Calculated properties

Calculations on Tl5S2I in P4/mbm with r2SCAN+rVV10 yield a calculated energy gap of 0.54 eV. With r2SCAN+rVV10, we obtain for RbBrF2 in No. 12 a calculated energy gap of 3.78 eV. Calculations on MgB4O7 in No. 148 with DD-RSH-CAM yield a calculated energy gap of 10.13 eV. With HSE06 hybrid DFT, we obtain for SnLaSbO6 in No. 149 a calculated energy gap of 5.04 eV. Calculations on LiNbO3-type OsLiO3 in No. 161 with HSE06 hybrid DFT yield a calculated energy gap of 1.67 eV. With HSE06 hybrid DFT, we obtain for NaGeNSe in Pca21 a calculated energy gap of 2.35 eV. Calculations on MoSe2 in C2/m with HSE06+D3 yield a calculated energy gap of 0.00 eV. Measurements on MoSe2 (P63/mmc) find a band gap of 1.1 eV (n-type). With HSE06 hybrid DFT, we obtain for InCdLiO3 in No. 44 a calculated energy gap of 2.26 eV. Calculations on Ga4Si3O8 in No. 2 with HSE06 hybrid DFT yield a calculated energy gap of 1.53 eV. With r2SCAN+rVV10, we obtain for Bi3CoTi3Mg2 in No. 193 a calculated energy gap of 0.00 eV. Calculations on Nb3Al2Li3O12 in No. 148 with r2SCAN meta-GGA yield a calculated energy gap of 2.06 eV. Calculations on GaMgLi in No. 62 (non-spin-polarized) with r2SCAN meta-GGA yield a calculated energy gap of 0.00 eV. Calculations on NaC4N3 in P6322 with DD-r2SCANH yield a calculated energy gap of 6.45 eV. Calculations on ZnSO4 in No. 62 with r2SCAN meta-GGA yield a calculated energy gap of 4.84 eV. With r2SCAN meta-GGA, we obtain for PdBa2Li7 in No. 160 (non-spin-polarized) a calculated energy gap of 0.00 eV. Calculations on Cs2HfBrCl5 in Cm with DD-r2SCANH with spin-orbit coupling yield a calculated energy gap of 6.70 eV. With r2SCAN+rVV10, we obtain for ZnBaRaN2 in No. 129 a calculated energy gap of 0.71 eV. With r2SCAN+rVV10, we obtain for KCaI2Br in Cmcm a calculated energy gap of 4.04 eV. Calculations on LiGe2SbO6 in No. 15 with HSE06 hybrid DFT yield a calculated energy gap of 4.06 eV. With HSE06 hybrid DFT, we obtain for Cr2NiSe2S2 in No. 12 a calculated energy gap of 1.50 eV. Calculations on Cd3O2Cl2 in No. 14 with HSE06 hybrid DFT yield a calculated energy gap of 2.71 eV. Calculations on AlReGe in No. 107 with r2SCAN meta-GGA yield a calculated energy gap of 0.24 eV. Calculations on PbTlRh4Mg2 in No. 123 with r2SCAN meta-GGA yield a calculated energy gap of 0.00 eV. With HSE06 hybrid DFT, we obtain for RbI2F in No. 123 a calculated energy gap of 1.73 eV. Calculations on bct-BN with HSE06 hybrid DFT yield a calculated energy gap of 6.14 eV. As measured, BN (h-BN, P63/mmc) has a band gap of 5.9 eV (approximate). Calculations on Ti4MgNd2O12 in No. 6 with r2SCAN meta-GGA (remark: 4f levels left out) yield a calculated energy gap of 3.32 eV. Calculations on Pb2SrCl6 in No. 157 with HSE06 hybrid DFT yield a calculated energy gap of 4.06 eV. Calculations on brannerite-type Ti2ThO6 with HSE06 hybrid DFT yield a calculated energy gap of 4.68 eV. With r2SCAN+rVV10, we obtain for Na3O in No. 164 a calculated energy gap of 0.00 eV. With HSE06 hybrid DFT, we obtain for KCs2SbCl6 in No. 225 a calculated energy gap of 4.20 eV. With HSE06 hybrid DFT, we obtain for Nb3SBr7 in No. 156 a calculated energy gap of 1.60 eV. With HSE06 hybrid DFT, we obtain for Hg8Sb3O4F15 in No. 2 a calculated energy gap of 3.18 eV.